the 10-cation-layer α-Ga2O3(10-10) slab (corundum, R-3c) in vacuum (indexed on a 5.0 × 5.0 × 13.4 Å cell, with 7 H2O taken up on each face per 67 Å² cell) was studied in r2SCAN+rVV10 (remark: not checked against measurements; some molecules are loosely bound and turn easily; sensitive to the arrangement of H), where its effective coordination number in cation layer 7 (counted from the face with the higher vacuum level) equals 5.7, its effective coordination number in cation layer 8 (counted from the face with the higher vacuum level) equals 5.7, its effective coordination number in cation layer 9 (counted from the face with the higher vacuum level) equals 5.7 and its effective coordination number in cation layer 10 (counted from the face with the higher vacuum level) equals 5.7.
an isolated slab with 8 metal-atom layers built from bulk ferroelectric Pca21 Hf0.5Zr0.5O2 in the (011) orientation (polar axis c, Hf and Zr in alternate planes, with 2 × (F⁻ added on the positive face and O replaced by F on the negative face) per 37 Å² cell) was studied in r2SCAN+rVV10 (remark: not checked against measurements; it may have no barrier to the lower form; only metastable), where its effective coordination number in cation layer 7 (counted from the polarization's positive face) equals 6.5 and its effective coordination number in cation layer 8 (counted from the polarization's positive face) equals 4.8.